Computed values

## HfTiCr4 (#51), -4.5% strain along the [100] axis, no transverse cell relaxation
DFT-PBEsol results
mean density of states in a window of roughly ±0.4 eV centred on EF: 0.681 states/eV per atom
strain energy: 28.04 meV per atom
uniaxial stress (tension positive): -15.13 GPa

## Sr3Mg2Li2As4 (#164)
PET-OMat-S+D3(BJ) (machine-learned potential) results
average volume per atom: 23.5 Å³/atom

## C2H6Hg (P21/c), at 0.5 GPa
r2SCAN+D3(BJ) results
remark: doubtful
electron effective mass m*: 1.22 m₀

## ScCu2Zn (#123)
DFT-HSE06 results
formation energy per atom: -0.19 eV per atom

## Fr2NaLiSe2 (#115), +1.5% uniaxial strain parallel to [100]
DFT-r2SCAN results
average volume per atom: 33.0 Å³/atom

## CoPd (Pmma), +1.5% biaxial strain in the (001) plane
DFT (LDA) results
mean density of states in a window of roughly ±0.2 eV centred on EF: 1.161 states/eV per atom
mean Fermi velocity ⟨vF⟩: 2.570 10⁵ m/s
spin polarization near the Fermi level: -76.76 %
maximum site-projected spin moment: 1.839 μB
strain energy: 6.959 meV per atom
average of the two in-plane principal stresses (tension taken as positive): 5.538 GPa
lab value: unstrained CoPd (phase not stated): ordered moment = 2 μB (for Co, neutron diffraction)

## USSe (#62), +1.5% uniaxial strain parallel to [100]
DFT-r2SCAN results
average volume per atom: 22.4 Å³/atom

## Hf8Co4As3P (#8)
DFT-PBEsol results
calculated band gap: 0.00 eV

## UIrSi (#62)
DFT-PBEsol results
net spin moment: 0.34 μB/atom

## V3Cr4 (#148), at 5 gigapascals
BEEF-vdW results
average volume per atom: 12.0 Å³/atom

## MoNi5 (P-62m), at 15 GPa
DFT-r2SCAN results
mean density of states in a window of roughly ±0.2 eV centred on EF: 1.033 states/eV per atom

## Al2V3Mo2 (R-3m)
MACE-MPA-0 (machine-learned potential) results
formation energy per atom: -0.14 eV per atom